Simulation summary

## MoSnPtS6 (P3m1)
r2SCAN+rVV10 results
ρ$_{calc}$: 5.548 g/cm³
mean NN distance: 2.457 Å
lattice parameter a: 3.497 Å
lattice parameter c: 17.01 Å
average distance from the Mo site to its 6 nearest neighbors: 2.466 Å